DFT results

rhombohedral Y8As4P3S (No. 166) by r²SCAN -> formation energy from the elements -1.93 eV/atom
C11H8BrN3O3 (P21) by r²SCAN+rVV10 -> formation energy from the elements -0.07 eV/atom